Simulation summary

DFT-r2SCAN run on SnGeSeTe [P4/mmm] finished: E_f = -0.2 eV per atom
DFT-PBEsol run on Ga2AlBN4 [No. 6], -3% biaxial strain in the (001) plane (remark: doubtful) finished: m_h* (harmonic average over directions) = 0.607 m_e
PBEsol+D3 run on Cd3Hg2S3Se2 [R3m], -1% biaxial strain in the (0001) plane (remark: doubtful: the gap is so narrow that the bands may be crossed or inverted) finished: calculated minimum direct band gap = 0.078 eV
LDA+SOC run on zirconium ditelluride (ZrTe2) [No. 164], +1% biaxial strain in the (0001) plane finished: near-Fermi-level density of states (DOS, window half-width ≈ 0.2 eV) = 0.344 states/eV per atom, average electron speed at the Fermi level = 4.910 10⁵ m/s
DFT-PBE run on ordered HgSe0.5Te0.5 [No. 166] finished: average volume per atom = 27 A^3/atom
DFT-PBEsol run on YLuAl2O6 [P-3m1] (remark: without LO-TO splitting) finished: highest optical phonon frequency at Γ = 839 1/cm
DFT-PBEsol run on Ga6NSb5 [No. 8] finished: near-Fermi-level density of states (DOS, window half-width ≈ 0.4 eV) = 0.188 states/eV per atom
HSEsol run on ordered In0.75Ga0.25N [No. 6], +2% uniaxial strain along [010] finished: calculated band-gap energy = 1.0 eV
MACE-MPA-0 (machine-learned potential) run on L10 AuPd [No. 123] finished: elastic modulus C44 = 71.13 GPa, Hill-averaged Poisson ratio = 0.377, longitudinal sound speed in the polycrystalline material = 3.552 km/s, v_t (polycrystal) = 1.581 km/s, elastic Debye temperature θ_D = 207.5 K
r²SCAN+D3(BJ) run on CsRbSnBr6 [No. 216] finished: conduction-band effective mass = 0.36 m_e
rev-vdW-DF2 run on ZrReSe4 [No. 187], +0.8% uniaxial strain along [11-20] finished: near-Fermi-level density of states (DOS, window half-width ≈ 0.2 eV) = 0.614 states/eV per atom
DFT-r2SCAN run on ScBiSb2Te6, two-dimensional (2D) nanosheet, +0.5% biaxial strain in its plane (remark: doubtful) finished: VBM depth below vacuum = 5.0 eV